First-principles data

Q: What does r2SCAN+rVV10 give for a-Ge0.38As0.31Se0.31 (remark: a learned potential made the glass)?
A: The density ρ is 4.78 g cm⁻³.